Computed values

With DFT (r2SCAN), we obtain for Hf5C4N [#12] an E_f of -1.3 eV per atom.
Calculations on La2ZnO2 [#139] with DFT (r2SCAN) yield an E_f of -2.5 eV per atom.